Compound, Space group, Method, Average volume per atom [Å³ per atom]
Zr3Se2, I4/mmm, PET-MAD-S 1.6 (machine-learned potential), 22